First-principles data

With PBE0-D3(BJ)//ωB97X-D3(BJ), we obtain for the gas-phase dissociative electron attachment e⁻ + In(CH2SiMe3)Cl2 → InCl2 + CH2SiMe3⁻ (remark: not checked against measurements) a thermochemical threshold energy at 0 K of 1.94 eV.

Calculations on dissociative electron attachment to gas-phase SeO₂(OH)₂ yielding O⁻ and SeO(OH)₂ with ωB97M-V//ωB97X-D3(BJ) (remark: not checked against measurements) yield a thermochemical threshold energy at 0 K of 0.92 eV.

With ωB97M-V//ωB97X-D3(BJ), we obtain for the electron-induced dipolar dissociation of gaseous LaCl₂(SH) into LaCl₂⁺ and SH⁻ (remark: not checked against measurements) a thermochemical threshold energy at 0 K of 7.64 eV.

With ωB97M-V//ωB97X-D3(BJ), we obtain for the gas-phase ion-pair formation e⁻ + (SiH3)2O → SiH2(OSiH3)⁺ + H⁻ + e⁻ (remark: not checked against measurements) a thermochemical threshold energy at 0 K of 10.15 eV.